trigonal KAg2FeV2O8 (space group P-3, No. 147)
functional: PBEsol+DMFT
remark: not the ground state
largest lasting magnetic moment of any d shell in the paramagnetic regime: 4.655 μB
maximum short-time (τ = 0) d-shell moment: 4.691 μB

cubic Pu4AsP3 (space group Pm-3m, No. 221)
functional: DFT-PBEsol
formation energy from the elements: -1.27 eV per atom

lacroixite (NaAlPO4F), arsenic on the phosphorus site, 1-in-4 replacement
functional: DFT (r2SCAN)
substitutional energy: 4.00 eV

monoclinic Rb2TiBr4I2(010) (space group C2/m, No. 12), film thickness 3.7 Å
functional: DFT (r2SCAN)
calculated energy band gap: 1.62 eV

monoclinic SrMnF5 (space group C2/c, No. 15), cadmium on the manganese site, 1-in-4 replacement
functional: DFT (LDA)
remark: not the ground state; doubtful
calculated width of the largest electronic gap close to EF: 0.726 eV

PuI3 (space group Cmcm)
functional: rVV10
remark: doubtful
N(E) within ~0.2 eV of EF: 1.394 states/eV per atom
DOS spin polarization near EF: 99.99 %

tetragonal Co5PdCu2O2 (space group I4/mmm, No. 139)
functional: PBEsol+DMFT
largest lasting magnetic moment of any d shell in the paramagnetic regime: 1.166 μB
maximum short-time (τ = 0) d-shell moment: 1.649 μB
quasiparticle mass enhancement: 5.005

trigonal NbTi2C3 (space group P-3m1, No. 164), neutral titanium vacancy, 24-atom supercell, referenced to the pure elements
functional: DFT-PBEsol
formation enthalpy: 8.17 eV